Formula	Space group	System	Functional	Remark	Result
H₃O⁺-assisted In–As bond oxidation by H₂O₂ in aqueous solution for the In(OH)₂(H₂O)-AsH₂ cluster model of InAs	-	3 additional explicit water molecules, 1 M preassociated etchant, stepwise oxidation	ωB97M-V/SMD//B3LYP-D4	this method missed its lab check; B3LYP-D4 and ωB97M-V disagree, so the saddle may be misplaced; probably too high, as this functional overestimates saddles with a long O-O bond; the metal has fewer neighbors than in many solids, so may react far more easily than its film; the metal may hold too few waters; ωB97M-V's barriers on metals are below measured ones	gas-phase electronic part of the Gibbs energy barrier at 25 °C 165.9 kJ/mol; continuum solvation part of the Gibbs energy barrier at 25 °C -31.9 kJ/mol; thermal enthalpy part of the Gibbs energy barrier at 25 °C 5.5 kJ/mol; entropic (-TΔS) part of the Gibbs energy barrier at 25 °C -14.4 kJ/mol
Ni₃Si	Pm3̄m, cubic	Ir diffusing by the vacancy mechanism, on the Ni sublattice, in a pair with one Ni vacancy	PBEsol on r²SCAN geometries	not checked against measurements	solute-vacancy binding energy (positive if they attract) 0.16 eV